Calculated properties

the Σ67 (337)[1-10] symmetric tilt grain boundary in fcc Rh by RPBE (remark: not checked against measurements; a lower structure may exist; the work of separation may be too high; may not be converged) -> ideal work of separation 3.28 J/m2
fcc Al(111)/O (8 atoms/nm²)/fcc Al(111) interface, layers listed bottom to top, parallel close-packed rows, the two electrodes aligned by GGA-PBEsol (remark: the same calculation in r2SCAN missed its lab check; an idealized interface) -> smallest work of separation among the possible fracture planes 1.06 J/m2
symmetric Σ29 (423) [11$\bar{2}$] tilt boundary in fcc silver by r2SCAN meta-GGA (remark: not checked against measurements) -> ideal work of separation 1.54 J/m2
Σ7 (321)[-111] symmetric tilt grain boundary in CsCl-type NiAl by GGA-PBEsol (remark: not checked against measurements) -> ideal work of separation 3.15 J/m2